Simulation summary

Task: estimate the r2SCAN+rVV10 result for monoclinic AlCl6HgNa in C2.
Answer: magnitude of the Hg quadrupole coupling constant 562 MHz and frequency of the uppermost Hg NQR line 281 MHz